Simulation summary

Q: What does r2SCAN+rVV10 give for a Pd(Co) center (site 1 of 2) in RuCo₄Si₁₀ (C2/m) (sublattice concentration 1/8)?
A: The ΔE_sub is 0.4 eV.

Task: estimate the GGA-PBE result for CaBe₂Ge₂ (P4/nmm).
Answer: formation energy -0.3 eV atom⁻¹

Task: estimate the r²SCAN result for InBiGaAlSb₄ (I4̄).
Answer: formation energy 0.0 eV atom⁻¹

Task: estimate the PET-MAD-S 1.6 (machine-learned potential) result for a (001) slab of rutile-type magnesium fluoride (slab thickness = 4.6 Å).
Answer: surface energy γ 1.3 J m-2

Task: estimate the rev-vdW-DF2 result for a two-dimensional structure of CdI2-type hafnium disulfide (number of layers: 2).
Answer: direction-averaged hole mass mh (harmonic mean) 0.256 m0

Q: What does rVV10 give for a two-dimensional structure of GeSb₂Se₂Te₂ (R3m) (number of layers: 2) (remark: doubtful)?
A: The electron work function is 4.2 eV.

Q: What does r2SCAN+rVV10 give for Sn₂BiSb₃Te₈ (Pm)?
A: The effective mass of electrons is 0.13 m0.

Q: What does HSE06@PBE give for the (001) surface of diamond cubic Si (Fd-3m) (16.3 Å film, hydrogen-capped)?
A: The calculated energy band gap is 1.5 eV.
Experiment gives bulk Si (diamond structure, Fd-3m) a band gap of 1.1 eV (0 K).

Q: What does GGA-PBE give for Bi substituting for Ca in CaMgF4 (P4/mmm) (1 in 4)?
A: The ΔE_sub is 7.8 eV.

Task: estimate the GGA-PBEsol result for Li₂Si (R3̄m).
Answer: density of states within about 0.4 eV of the Fermi energy 0.194 states/eV per atom

Q: What does MACE-MPA-0 (machine-learned potential) give for a (001) slab of manganese selenide (MnSe) (Fm3̄m) (slab thickness = 7.7 Å)?
A: The surface energy γ is 0.2 J m-2.

Task: estimate the LDA result for Tl₃GeF₇ (P4/mbm) (remark: doubtful: it includes the strain energy of another functional's geometry).
Answer: formation energy -2.2 eV atom⁻¹

Task: estimate the rev-vdW-DF2 result for an As(Ge) center in germanium (Ge) (12.5% As doping).
Answer: density of states within about 0.4 eV of the Fermi energy 0.294 states/eV per atom

Q: What does HSE06@PBE give for the (010) surface of BeZnSTe (Cm) (9.7 Å film)?
A: The EA is 3.3 eV.

Task: estimate the HSE result for a sheet of ZrSSe (P3m1) (4 layers) (remark: doubtful).
Answer: EA 5.0 eV

Task: estimate the LDA result for a N(O) center (site 1 of 3) in CuSn₅O₆ (P4mm) (16.7% N doping).
Answer: density of states within about 0.4 eV of the Fermi energy 0.199 states/eV per atom

Task: estimate the r²SCAN result for a neutral Ni(P) center (site 1 of 2) in SrZrNi₄P₄ (C2/m) (30-atom cell, chemical potentials of the pure elements).
Answer: E_f 1.6 eV

Q: What does r²SCAN give for a neutral Oᵢ center in tetragonal lanthanum dicarbide (I4/mmm) (24-atom simulation cell)?
A: The density of states within about 0.4 eV of the Fermi energy is 0.257 states/eV per atom.

Q: What does r2SCAN+D3(BJ) give for Cl substituting for S (site 1 of 4) in TaMo3S8 (P-6m2) (1 in 24)?
A: The lattice parameter a is 3.204 Å, the lattice constant c is 24.59 Å, the mean dopant–neighbour distance over the 3 closest atoms is 2.514 Å and the relative change in volume per atom is -0.154 %.

Q: What does r²SCAN give for TaNbW₂S₅O₃ (Cm)?
A: The formation energy is -1.3 eV atom⁻¹.

Task: estimate the LDA result for a two-dimensional structure of Bi₃SbO₄Br₄ (remark: doubtful: it includes the strain energy of another functional's geometry).
Answer: E_mix (reference: BiOBr and SbOBr sheets of the same type) -4.334 meV per atom

Q: What does GGA-PBE give for the (010) surface of LiZrNbCu (Pmm2) (6.5 Å film)?
A: The surface energy γ is 1.4 J m-2.

Q: What does PET-MAD-S 1.6+D3(BJ) (machine-learned potential) give for a Ta(W) center (next to 5 S and 1 Se) in W₃S₅Se (Cm) (sublattice concentration 1/9)?
A: The ΔE_sub is -1.1 eV.

Q: What does GGA-PBEsol give for a slab model of the (001) surface of nickel monoboride (NiB) (roughly 9 Å in thickness, outermost B sites occupied by Al)?
A: The mean nearest-neighbour distance is 2.016 Å, the distance between the outermost atomic planes is 9.028 Å and the separation between a replacement atom and the closest atom in the rest of the thin film is 2.304 Å.